Computed values

r²SCAN gives BeSc2(SO4)4 (space group No. 81) a ΔE_f of -2.2 eV atom⁻¹.